AM05 run on ordered Hf₀.₂₅Ti₀.₇₅O₂ (No. 71), neutral point defect Hf_Ti (site 1 of 2), relative to the pure elements, supercell of 36 atoms (remark: doubtful: it includes the strain energy of another functional's geometry) finished: formation energy = -1.27 eV
GGA-PBEsol run on CrTi₂Zr₂N₅ (No. 107), neutral point defect V_Ti (site 1 of 2), relative to the pure elements, supercell of 50 atoms (remark: not the ground state) finished: formation energy = 3.84 eV